First-principles data

We ran r²SCAN+rVV10 on C12H12BBrCdN8 (P4/n) and found that its m_e* (∥ ab) is 2.5 m_e and its electron effective mass along c is 3.7 m_e.

We ran DFT (r2SCAN) on AuCa2Na3O6 (C2/m) and found that its G-modulus is 46.6 GPa, its Young's modulus is 117 GPa, its Poisson's ratio ν is 0.26, its density is 4.77 g cm⁻³, its inverse volume compressibility is 79.2 GPa and its A_U is 0.35.

When Zn4LaCa3 (P4/mmm) is calculated with DFT (r2SCAN), the spectral reflectance R(λ) at 450 nm is 55 %, the spectral reflectance R(λ) at 550 nm is 65 %, the spectral reflectance R(λ) at 633 nm is 58 % and the spectral reflectance R(λ) at 650 nm is 57 %.

When RhMgF5 (C2/c) is calculated with DFT (r2SCAN), the m*_DOS (electrons) is 8.1 m_e, the N_C (300 K) is 5.8e+20 cm^-3, the energy offset of the second conduction band from the first is 0.86 eV, the valence-band hole effective mass is 5.8 m_e, the hole DOS effective mass is 15 m_e and the effective density of states at the valence band edge at 300 K is 1.5e+21 cm^-3.

When MnNb2Hf (Immm) is calculated with DFT (r2SCAN), the bare conduction-electron plasma energy E_p is 5.10 eV, the minimum unscreened plasma energy over polarizations is 4.40 eV, the first (lowest) plasmon energy is 13.14 eV, the solar absorptance at zero transmittance is 37 %, the luminous transmittance of a 10 nm thick film is 12 % and the width of the hyperbolic region is 0.00 eV.

We ran DFT (r2SCAN) on LaAl3 (P63/mmc) and found that its ε″ (interband, 3 eV) is 18 and its ε″ (interband, 5 eV) is 6.8.

We ran DFT (r2SCAN) on PdRhZrMg (F-43m) and found that its density is 8.06 g cm⁻³.

We ran hybrid DFT (HSE06) on Hg2CaBaF8 (I-4m2) and found that its calculated bandgap is 4.35 eV.

When SbPS4 (P-1) is calculated with r²SCAN+rVV10, the hole eff. mass (6° from a) is 1.7 m_e, the hole effective mass at 7° from the normal to the ac plane is 6.6 m_e and the valence-band hole effective mass at an angle of 4° to c is 17 m_e.

We ran DFT (r2SCAN) on CuRh2Y2Si3 (Amm2) and found that its small-sphere absorption in water over the 400–700 nm range is 21 μm²/μm³ and its small-sphere absorption in water over the 700–1350 nm range is 6.1 μm²/μm³.

We ran r²SCAN+rVV10 on C8H9N5O2S (P-1) and found that its hole mass m_h at 14 degrees from [110] is 2.2 m_e, its hole mass m_h at 11 degrees from [01−1] is 13 m_e and its hole mass m_h at 13 degrees from [1−1−1] is 33 m_e.

When alpha-U2N3 is calculated with hybrid DFT (HSE06), the calculated E_g (direct) is 0.45 eV.

When Mg4RhPd2 (Cmmm) is calculated with DFT (r2SCAN), the formation energy from the elements is -0.53 eV/atom.

We ran DFT (r2SCAN) on CdSHCl (Pmn21) and found that its Cl 3p PDOS per atom integrated over occupied states is 5.7 and its VBM-referenced center of mass of the occupied Cl 3p partial DOS is -2.43 eV.

When SnInPd2Sr (P21/m) is calculated with DFT (r2SCAN), the Pd 4d PDOS per atom integrated over occupied states is 9.4, the palladium 4d band centre (filled states only, Fermi level at zero) is -3.18 eV, the In 5s PDOS per atom integrated over occupied states is 1.3, the indium 5s band centre (filled states only, Fermi level at zero) is -5.58 eV, the In 5p PDOS per atom integrated over occupied states is 2.2 and the indium 5p band centre (filled states only, Fermi level at zero) is -2.59 eV.

We ran DFT (r2SCAN) on Nb3Ti3Sb2 (R32) and found that its resistivity–mean free path product along the worst axis is 13.4 ×10⁻¹⁶ Ω m².

When La2HfO5 (Pnma) is calculated with DFT (r2SCAN), the calculated direct-gap volume deformation potential a_V is 0.31 eV and the inverse volume compressibility is 144 GPa.

When Sc3VO (P4/mmm) is calculated with DFT (r2SCAN), the V-site V_zz is 4.27 ×10²¹ V/m², the η_Q(V) is 0.00, the V quadrupolar coupling magnitude is 5.37 MHz, the position of the highest-frequency peak in the vanadium NQR spectrum is 1.15 MHz, the O-site V_zz is -2.73 ×10²¹ V/m² and the η_Q(O) is 0.00.

When Sn3InCo (C2/m) is calculated with DFT (r2SCAN), the formation energy from the elements is 0.13 eV/atom.

We ran DFT (r2SCAN) on Pd5VP (P4/mmm) and found that its V-site V_zz is 1.59 ×10²¹ V/m², its η_Q(V) is 0.00, its V quadrupolar coupling magnitude is 1.99 MHz, its position of the highest-frequency peak in the vanadium NQR spectrum is 0.427 MHz, its P-site V_zz is 1.21 ×10²¹ V/m² and its η_Q(P) is 0.00.

We ran r²SCAN+SOC on C20H24N2O14Rb2 (P-1) and found that its spin-orbit-induced spin splitting in the valence band is 0.00 meV, its coefficient α of the SOC-induced valence-band spin splitting is 0.00 eV Å, its conduction-electron spin splitting is 0.00 meV and its conduction-band spin-splitting coefficient α is 0.00 eV Å.

We ran DFT (r2SCAN) on AuPt2PdMg4 (R-3m) and found that its small-sphere absorption in water over the 400–700 nm range is 23 μm²/μm³ and its small-sphere absorption in water over the 700–1350 nm range is 2.4 μm²/μm³.

When MgCu2-type Ni2Ce is calculated with DFT (r2SCAN), the Re(ε) at 633 nm is 9.7 and the Im(ε) at 633 nm is 36.

When W3Ta4 (Cm) is calculated with DFT (r2SCAN), the incompressibility is 246 GPa.